Computed values

| Formula | Space group | System | Method | Remark | Result |
|---|---|---|---|---|---|
| rhombohedral ScCsS2 | R-3m | - | LAK | - | cell volume per atom 26.6 Å³ per atom |
| trigonal TiHf3C2S2 | P-3m1 | +2.4% biaxial strain parallel to (0001) | r2SCAN | - | strain perpendicular to the (0001) plane -1.405 % |
| tetragonal In5Ru4Fe | P4/mmm | external pressure of 5 GPa | MS-PBEl | - | net spin moment 0.27 μB per atom |
| ErPt2Zn3 | P6/mmm | - | PET-OMat-S (machine-learned potential) | without LO-TO splitting | ω_max(Γ) 254 cm^-1 |
| triclinic C26H10N4S4 | P-1 | - | rev-vdW-DF2 | - | calculated direct band gap 0.466 eV |
| trigonal Mo2W2SSe7 | P3m1 | - | rev-vdW-DF2 | - | hole effective mass m_h* harmonically averaged over directions 1.206 mₑ |
| trigonal Ga2Mn2Si | P-3m1 | - | PET-OMat-S (machine-learned potential) | - | c44 57.58 GPa; ν_H 0.295; longitudinal acoustic velocity (polycrystalline average) 5.210 km s⁻¹; aggregate shear-wave velocity V_S 2.809 km s⁻¹; Debye temperature from elastic constants 383.3 K |
| tetragonal Au2Hf | I4/mmm | - | rVV10 | - | density of states N(E) averaged over approximately E_F ± 0.2 eV 0.509 states/eV per atom; average Fermi velocity 2.935 10⁵ m/s |
| orthorhombic NbGeO4 | Cmmm | +2% biaxial strain parallel to (001) | BEEF-vdW | - | density of states N(E) averaged over approximately E_F ± 0.2 eV 0.274 states/eV per atom; E_strain 9.966 meV atom⁻¹; ⟨σ_∥⟩ (tension positive) 7.337 GPa |
| tetragonal Ru5NbGe4 | P4/mmm | - | PBEsol | - | density of states N(E) averaged over approximately E_F ± 0.2 eV 0.427 states/eV per atom; arithmetic mean of the Voigt and Reuss shear moduli 78.73 GPa; E_VRH 213.4 GPa; c11 400.1 GPa; c12 147.2 GPa; c13 186.9 GPa |
| tetragonal Pb2Hf3 | P4/mbm | - | PBEsol | - | bulk modulus K 112 GPa |
| A7 phosphorus | R-3m | -0.5% axial strain in the [1-100] direction | PBEsol+D3(BJ) | - | density of states N(E) averaged over approximately E_F ± 0.2 eV 0.192 states/eV per atom; average Fermi velocity 6.375 10⁵ m/s |
| cubic Si3Bi4 | P-43m | - | WC | - | bulk modulus K 42 GPa |
| tetragonal MnFrAs | P4/nmm | - | SCAN0 | - | net spin moment 0.00 μB per atom |
| LiZrIrSi | F-43m | - | PBEsol | - | c44 103.9 GPa; ν_H 0.297; longitudinal acoustic velocity (polycrystalline average) 5.532 km s⁻¹; aggregate shear-wave velocity V_S 2.974 km s⁻¹; Debye temperature from elastic constants 404.8 K |
| cubic FeSc3N | Pm-3m | - | MS2 | - | calculated electronic band gap 0.00 eV |
| orthorhombic MoTa3Se8 | Imm2 | - | rev-vdW-DF2 | - | heat of formation -0.77 eV atom⁻¹ |
| orthorhombic PdMg2O3 | Immm | fixed Mg2NiO3 cell | HSE06 | doubtful: a missing or small moment may come from starting with too little spin, or none | calculated electronic band gap 0.00 eV |
| Mg3Ni3P4 | P-43m | - | r2SCAN | - | cell volume per atom 16.1 Å³ per atom |
| tetragonal In3Au12Fe | P4/mmm | - | HSE06 | doubtful: it includes the strain energy of another functional's geometry | heat of formation -0.09 eV atom⁻¹ |
| orthorhombic RuGe3O8 | Immm | - | r2SCAN | - | cell volume per atom 9.7 Å³ per atom |
| rhombohedral In3AuZr2 | R-3m | - | HSE06 | - | cell volume per atom 21.1 Å³ per atom |
| monoclinic barium titanate | P2_1/m | - | GLLB-SC | - | hole effective mass m_h* harmonically averaged over directions 2.187 mₑ |
| CoNi4Al5 | P3m1 | at 8 GPa | r2SCAN | - | net spin moment 0.19 μB per atom |
| Mn2Fe3Pt3 | R3m | at 6 GPa | PBEsol | - | net spin moment 0.00 μB per atom |
| rhombohedral Co3CrS6 | R-3 | - | N12 | doubtful: it includes the strain energy of another functional's geometry | heat of formation -0.47 eV atom⁻¹ |
| tetragonal Ga5AsSb4 | I-4 | +1.5% (110) biaxial strain, out-of-plane dimension fixed | PBEsol | - | E_strain 4.192 meV atom⁻¹; ⟨σ_∥⟩ (tension positive) 1.760 GPa |
| orthorhombic Mn2KF7 | Cmmm | - | HSE06 | - | heat of formation -2.74 eV atom⁻¹ |
| tetragonal Li2BrI | P4/mmm | - | HSE06 | - | calculated direct band gap 5.585 eV |
| cubic RuLu | Pm-3m | - | r2SCAN | - | density of states N(E) averaged over approximately E_F ± 0.2 eV 0.886 states/eV per atom; average Fermi velocity 5.623 10⁵ m/s; arithmetic mean of the Voigt and Reuss shear moduli 56.77 GPa; E_VRH 149.6 GPa; c11 237.9 GPa; c12 86.39 GPa |
| orthorhombic titanium monosilicide | Cmmm | +1.5% axial strain in the [001] direction | MACE-MPA-0 (machine-learned potential) | without LO-TO splitting | ω_max(Γ) 363 cm^-1 |
| monoclinic Ga3In2P4Sb | Cm | +1.2% axial strain in the [010] direction | LAK | - | calculated electronic band gap 1.43 eV |